Computed values

| compound | case | theory | remark | minimum segregation energy over all sites, relative to a substitutional site in bulk Cu (negative if bound) [eV] |
|---|---|---|---|---|
| Ni-doped Σ9 (221)[1-10] symmetric tilt grain boundary of fcc Cu | 1 solute atom per 0.77 nm² | DFT-PBEsol | the same calculation in r2SCAN missed its lab check | 0.00 |